Simulation summary

[HSE06 hybrid DFT] 4H-SiC (P63mc), Pt on Si's site, 4H polytype, charge -2, spin 1, on the hexagonal site of Si, about C3v symmetry, nucleus: C with 4 Si at 1.87 to 1.91 Å, 4.8 Å from the atom with the most spin, mean of 3 alike (remark: the ground state is unsure): A(¹³C) principal value (smallest in magnitude) = 1.85 MHz, principal ¹³C hyperfine coupling constant of intermediate magnitude = 1.92 MHz, largest-magnitude principal value of the ¹³C hyperfine tensor = 3.25 MHz, core contribution to A_iso(¹³C) = -0.29 MHz
[HSE06 hybrid DFT] C (Fd-3m), N on C's site next to S on C's site, charge 0, spin 1/2, about Cs symmetry, nucleus: C with 3 C at 1.50 to 1.54 Å and 1 S at 1.68 Å, 1.68 Å from the atom with the most spin, mean of 2 alike (remark: this charge is never the stable one): A(¹³C) principal value (smallest in magnitude) = 56.4 MHz, principal ¹³C hyperfine coupling constant of intermediate magnitude = 58.0 MHz, largest-magnitude principal value of the ¹³C hyperfine tensor = 67.3 MHz, core contribution to A_iso(¹³C) = -0.98 MHz